{"compound": "gallium arsenide", "method": "DFT-LDA", "calculated direct band gap [eV]": 0.493, "observed": "band gap 1.43 eV (sphalerite, at Γ)"}
{"compound": "Tl3ClBr2", "space_group": "P-6m2", "system": "+1.12% shear strain between [0001] and [1-100]", "method": "optB86b-vdW", "calculated direct band gap [eV]": 1.818}
{"compound": "lithium niobate", "space_group": "No. 63", "method": "RPBE", "calculated direct band gap [eV]": 3.502, "observed": "LiNbO3 (R3c): smallest direct gap 4.0 eV (single crystal, 298 K, direct transition)"}
{"compound": "beryllium chloride", "space_group": "No. 164", "method": "HSE06@PBE", "calculated direct band gap [eV]": 7.675}
{"compound": "Ag2PbGeTe4", "space_group": "Ama2", "system": "-0.8% biaxial strain in the (001) plane", "method": "HSE06@PBE", "calculated direct band gap [eV]": 1.001}
{"compound": "ordered In0.25Ga0.25Al0.5N", "space_group": "No. 111", "system": "applied [110]–[001] shear of +6.75%", "method": "r²SCAN+D3(BJ)", "calculated direct band gap [eV]": 2.299}
{"compound": "ordered Sn0.25Si0.25Ge0.5O2", "space_group": "No. 10", "method": "HSE06@PBE", "calculated direct band gap [eV]": 3.206}
{"compound": "Ga4Al2P5As", "space_group": "No. 25", "method": "GW (G₀W₀@PBE)", "calculated direct band gap [eV]": 2.117}